| compound | space group | case | functional | remark | result | expt. |
|---|---|---|---|---|---|---|
| Cd4SSeTe2 | R3m, #160 | -1% biaxial strain parallel to (0001) | PET-MAD-S 1.6 (machine-learned potential) | without LO-TO splitting | top zone-centre optical mode 267 cm⁻¹ | - |
| HfGeO4 | I41/a, #88 | - | DD-r2SCANH+SOC | - | computed bandgap 7.20 eV | - |
| BaFe2PAs | I4mm, #107 | uniaxial strain ε = -0.75% along [100] | WC | - | DOS near E_F (about ±0.2 eV) 0.601 states/eV per atom | - |
| Ru4Zn3NiP4 | P-43m, #215 | - | GGA-PBEsol | - | E_form -0.21 eV per atom | - |
| Sb2AlNAs2 | P3m1, #156 | - | r2SCAN meta-GGA | - | ρ_calc 4.974 g/cc; average nearest-neighbor distance ⟨d_NN⟩ 2.408 angstrom; a 3.865 angstrom; c 11.21 angstrom; average distance from the Sb site to its first coordination shell 2.346 angstrom | - |
| ordered Pt3Si0.5Ge0.5 | I-42m, #121 | - | GGA-PBEsol | without LO-TO splitting | top zone-centre optical mode 367 cm⁻¹ | - |
| AlTaO4 | P2/c, #13 | - | r2SCAN meta-GGA | without LO-TO splitting | top zone-centre optical mode 863 cm⁻¹ | - |
| InGa2AlSb4 | Amm2, #38 | - | r2SCAN+D4 | doubtful | electron band mass 0.04 m_e | - |
| V3Mo3Si2 | R32, #155 | - | LAK | - | E_form -0.47 eV per atom | - |
| ScAgSe2 | P-3m1 | - | r2SCAN meta-GGA | - | a 3.900 angstrom; c 6.625 angstrom; ρ_calc 5.915 g/cc; average nearest-neighbor distance ⟨d_NN⟩ 2.762 angstrom | ScAgSe2 (orthorhombic, AgErSe2 type, P212121): density = 5.33 g/cm³ (X-ray density) |
| RbLi2BiCl6 | R-3, #148 | - | r2SCAN meta-GGA | - | E_form -1.76 eV per atom | - |
| TaNbWSi6 | Fmm2, #42 | - | r2SCAN meta-GGA | - | resistivity ρ at 300 K 12.7 micro-ohm cm | - |